| Compound | Symmetry | Functional | Average DOS within approximately ±0.4 eV of the Fermi level [states/eV per atom] |
|---|---|---|---|
| C₃PZr₄ | P6₃/mmc | hybrid DFT (HSE06) | 0.157 |